Simulation summary

| compound | symmetry | case | theory | remark | result |
|---|---|---|---|---|---|
| Mg3ZnO4 | P-6m2 | +0.75% biaxial strain in the (0001) plane | LAK | - | energy relative to the unstrained cell 0.872 meV/atom; mean in-plane stress, positive in tension 1.885 GPa |
| Cd$_2$HgTe$_3$ | P-4m2 | - | PET-OMat-S (machine-learned potential) | - | mean lattice thermal conductivity at 300 K 1.501 W/(m K); lattice thermal conductivity across the c axis at 300 K 1.586 W/(m K); lattice thermal conductivity along the c axis at 300 K 1.332 W/(m K); mean lattice thermal conductivity at 300 K with a single isotope of each element 1.508 W/(m K) |
| CdAl$_3$N | Pm-3m | at the lattice parameters of CdSc$_3$N | HSE06 | - | calculated band gap 0.0 eV |
| ordered Cr$_4$Al$_{0.5}$In$_{0.5}$ | P-1 | - | SCAN | not the ground state; doubtful | density of states within about 0.4 eV of the Fermi level 0.650 states/eV per atom |
| W$_2$IrNi | Pmmm | - | PBEsol | - | bulk modulus 323 GPa |
| CoNiGeSi$_3$ | R3m | [0001] axis strained uniaxially by -0.8% | LDA | - | density of states within about 0.2 eV of the Fermi level 0.194 states/eV per atom |
| CaRhN | P4/mmm | - | LDA | - | density of states within about 0.4 eV of the Fermi level 0.492 states/eV per atom |
| CdHg$_2$Zn$_2$Te$_5$ | R3m | - | PET-OMat-S (machine-learned potential) | - | formation energy -0.3 eV/atom |
| RbK3Na4S4 | I4mm | [100]–[001] shear strain: +3.6% | PBEsol | - | static dielectric constant 9 |
| InGa2N2As | P3m1 | at 10 GPa | PET-OMat-S (machine-learned potential) | - | lowest optical phonon at the zone centre (negative if imaginary) 50.24 cm⁻¹ |
| CaMg$_3$Se$_4$ | Cm | - | HSE03 | - | calculated band gap 3.3 eV |
| BeAg2SnTe2Se2 | C2, monoclinic | - | PBEsol | doubtful: the gap is so narrow that the bands may be inverted | mean electron effective mass 0.05 m_e |